| compound | case | method | remark | result |
|---|---|---|---|---|
| bare TiN(100) surface | tris(methylcyclopentadienyl)yttrium adsorbed, 1.16 nm² supercell | transition-state theory on r2SCAN+rVV10 | not checked against measurements | Arrhenius desorption activation energy of the intact molecule at 250 °C 1.04 eV; log10 of the attempt frequency for molecular desorption in s⁻¹ at 250 °C 18.0; lg(k_des/s⁻¹), molecular desorption, T = 150 °C 5.5; lg(k_des/s⁻¹), molecular desorption, T = 250 °C 7.9; lg(k_des/s⁻¹), molecular desorption, T = 350 °C 9.5; lg(k_des/s⁻¹), molecular desorption, T = 450 °C 10.6 |
| bare W(110) surface | WF6 adsorbed on a full inhibitor layer of aniline (bound by aniline → C6H6N* + ½ H2; 2.7 per nm²), less one molecule per cell,, 1.48 nm² supercell | transition-state theory on rev-vdW-DF2//r2SCAN+rVV10 | not checked against measurements; with estimated vibrations | Arrhenius desorption activation energy of the intact molecule at 400 °C 2.80 eV; lg(k_des/s⁻¹), molecular desorption, T = 250 °C -9.3; lg(k_des/s⁻¹), molecular desorption, T = 400 °C -3.3; lg(k_des/s⁻¹), molecular desorption, T = 550 °C 0.5 |
| a-SiO2 with a surface OH coverage of 4.1 per nm² | tris(cyclopentadienyl)lanthanum adsorbed on a full inhibitor layer of (dimethylamino)trimethylsilane (bound by SiMe3(NMe2) + H* → SiC3H9* + C2H7N; 2.8 per nm²), 1.45 nm² supercell | transition-state theory on ωB97M-V//r2SCAN+rVV10 | not checked against measurements; one patch of a glass that a learned potential made; the slab has a lower form; with estimated vibrations | Arrhenius desorption activation energy of the intact molecule at 250 °C 0.88 eV; lg(k_des/s⁻¹), molecular desorption, T = 150 °C 7.0; lg(k_des/s⁻¹), molecular desorption, T = 250 °C 9.1; lg(k_des/s⁻¹), molecular desorption, T = 350 °C 10.4 |
| amorphous HfO2 with 6.7 OH per nm² | butylsilane adsorbed, 1.19 nm² cell | transition-state theory on r2SCAN+rVV10 | not checked against measurements; one patch of a glass that a learned potential made | Arrhenius desorption activation energy of the intact molecule at 250 °C 0.74 eV; log10 of the attempt frequency for molecular desorption in s⁻¹ at 250 °C 17.3; lg(k_des/s⁻¹), molecular desorption, T = 150 °C 8.4; lg(k_des/s⁻¹), molecular desorption, T = 250 °C 10.1; lg(k_des/s⁻¹), molecular desorption, T = 350 °C 11.3; lg(k_des/s⁻¹), molecular desorption, T = 450 °C 12.1 |
| bare Ru(0001) surface | bis(cyclopentadienyl)cobalt adsorbed on a full inhibitor layer of butanethiol (bound by BuSH → C4H9S* + ½ H2; 5.7 per nm²), 1.57 nm² supercell | transition-state theory on r2SCAN+rVV10 | not checked against measurements; with estimated vibrations | Arrhenius desorption activation energy of the intact molecule at 250 °C 0.41 eV; log10 of the attempt frequency for molecular desorption in s⁻¹ at 250 °C 16.5; lg(k_des/s⁻¹), molecular desorption, T = 150 °C 11.5; lg(k_des/s⁻¹), molecular desorption, T = 250 °C 12.5 |
| OH- and H-passivated Si(100)-(2×1) with one of each on every dimer and the OH groups lined up on a single side of the row | tricarbonyl(2,3-dimethylbutadiene)ruthenium adsorbed, 1.18 nm² supercell | transition-state theory on optB88-vdW//r2SCAN+rVV10 | not checked against measurements | Arrhenius desorption activation energy of the intact molecule at 250 °C 0.74 eV; lg(k_des/s⁻¹), molecular desorption, T = 150 °C 9.3; lg(k_des/s⁻¹), molecular desorption, T = 250 °C 11.0; lg(k_des/s⁻¹), molecular desorption, T = 350 °C 12.2; lg(k_des/s⁻¹), molecular desorption, T = 450 °C 12.9 |